rev-vdW-DF2 predicts that the surface reaction cyclo[CCCHCHCH](ads) → cyclo[CCCCHCH](ads) + H(ads) on IrAl(110) with mixed Al/Ir termination has a transition-state C–H bond length for the bond being broken of 1.73 Å, a magnitude of the imaginary frequency at the transition state in the rigid-slab approximation of 823 1/cm, a net atomic Bader charges summed over the adsorbate in the transition state of -1.30 e and a zero-point energy correction to the forward activation energy of -0.16 eV.
rev-vdW-DF2 gives the reaction cyclo[CCH(O)CHCHCHCH2]* → cyclo[CCH(O)CHCHCHCH]* + H* on Rh(211) a transition-state C–H bond length for the bond being broken of 1.70 Å, a magnitude of the imaginary frequency at the transition state in the rigid-slab approximation of 746 1/cm, a net atomic Bader charges summed over the adsorbate in the transition state of -0.76 e and a zero-point energy correction to the forward activation energy of -0.20 eV.
rev-vdW-DF2 predicts that the reaction cyclo[C(CH2CH3)CH2CH2CH2CH2]* → cyclo[C(CH2CH3)CH2CH2CH2CH]* + H* on Si-terminated IrSi(011) (axes b < a < c) has a transition-state C–H bond length for the bond being broken of 1.86 Å, a magnitude of the imaginary frequency at the transition state in the rigid-slab approximation of 188 1/cm, a net atomic Bader charges summed over the adsorbate in the transition state of -0.25 e and a zero-point energy correction to the forward activation energy of -0.15 eV.
rev-vdW-DF2 predicts that the reaction (CH3)2NNH2* → CH3N(CH2)NH2* + H* on Ru(0001) precovered with 1.9 (EtCp) per nm² (1.59 nm² cell) has a transition-state C–H bond length for the bond being broken of 1.44 Å, a magnitude of the imaginary frequency at the transition state in the rigid-slab approximation of 960 1/cm, a net atomic Bader charges summed over the adsorbate in the transition state of -0.02 e and a zero-point energy correction to the forward activation energy of -0.14 eV.